First-principles data

O vacancy whose neighbors include 2 N in place of 2 O, near the interface of a-HfO2 on a-SiO2, a-HfO2 side of interface 1, d = 0.3 Å | HSE06 (remark: one site in one model; involves a charge at which two N have bonded as N2 or its anion; the defect moves or rebonds away from this site) | total spin magnetic moment (q = +6): 0.00 μB